{"formula": "PtAg5", "sg": "#187", "xc": "WC", "remark": "doubtful: it includes the strain energy of another functional's geometry", "E − E(P-62m) [meV/atom]": -16.66}